First-principles data

WSn2S3Te2Se in Cm / rev-vdW-DF2 / density of states within about 0.2 eV of the Fermi level: 0.535 states/eV per atom
Ba2MnSO6 in #123 / r2SCAN+rVV10 (remark: not the ground state) / magnetic moment: 0.36 μB per atom
InSbSe4 in P2/m / EV93 / density of states within about 0.4 eV of the Fermi level: 0.525 states/eV per atom
NaAu2PO4 in #121 / LDA / density of states within about 0.2 eV of the Fermi level: 0.133 states/eV per atom
ErPt2Zn3 in #191 / PET-OMat-S (machine-learned potential) / elastic constant C44: 44.12 GPa / Poisson's ratio (Hill average): 0.332 / longitudinal speed of sound in a polycrystal: 3.879 km/s / transverse speed of sound in a polycrystal: 1.947 km/s / elastic Debye temperature: 251.4 K
Ta3WC3 in #160 / r²SCAN / density of states within about 0.2 eV of the Fermi level: 0.447 states/eV per atom
Sc2CdGa2 in #127 / PBEsol / formation energy: -0.56 eV per atom
BAl3P4 in #38 / GLLB-SC / hole mass (harmonic mean over directions): 0.366 m_e